DFT results

Formula, Symmetry, Case, Theory, "Superconducting temperature by anisotropic Eliashberg theory in r2SCAN, with any correction for spin-orbit coupling [K]"
C12 Li2 Na1, #191, spin-orbit: if heavy, anisotropic Eliashberg theory in r2SCAN, 1.2
Mg2BC, R3m, spin-orbit: if heavy, anisotropic Eliashberg theory in r2SCAN, 6.6
N7 Y2 Zr6, #225, spin-orbit: if heavy, anisotropic Eliashberg theory in r2SCAN, 3.9
Mo1 Ti2 Zn1, #225, spin-orbit: if heavy, anisotropic Eliashberg theory in r2SCAN, 8.0
Zr4Tc, I4/m, spin-orbit: if heavy, anisotropic Eliashberg theory in r2SCAN, 4.5
ordered Ba0.5Ca0.5Ga2, #191, spin-orbit: if heavy, anisotropic Eliashberg theory in r2SCAN, 0.7
Be1 Ru2 Si1, #225, spin-orbit: if heavy, anisotropic Eliashberg theory in r2SCAN, 1.2
BaAl3, Cmcm, spin-orbit: if heavy, anisotropic Eliashberg theory in r2SCAN, 1.6
V3CoBe3B2, P-62m, spin-orbit: if heavy, anisotropic Eliashberg theory in r2SCAN, 8.8
Al1 Ni1 Si1, #216, spin-orbit: if heavy, anisotropic Eliashberg theory in r2SCAN, 0.3
P2 Rh2 Ru1 Si1 Ti3, #38, spin-orbit: if heavy, anisotropic Eliashberg theory in r2SCAN, 2.2
B1 N1 Sc3, #166, spin-orbit: if heavy, anisotropic Eliashberg theory in r2SCAN, 0.5